DFT results

DD-PBE0 on HSE06 geometries run on ordered Hf₀.₅Zr₀.₅O₂ in Pc, Rh_Hf, polar orthorhombic phase, Hf and Zr in alternate (001) planes, charge +1, spin 1, about C1 symmetry, nucleus: Zr with 7 O at 2.03 to 2.33 Å, 3.4 Å from the atom with the most spin finished: net spin on the atom (in its Voronoi cell) = 0.002 electrons
r2SCAN on HSE06 geometries run on 3C-silicon carbide, Fe_Si, 3C polytype, charge +1, spin 1/2, about D2d symmetry, nucleus: C with 4 Si at 1.89 Å, 4.74 Å from the atom with the most spin, mean of 8 alike (remark: the ground state is unsure; may be spin-contaminated) finished: net spin on the atom (in its Voronoi cell) = -0.006 electrons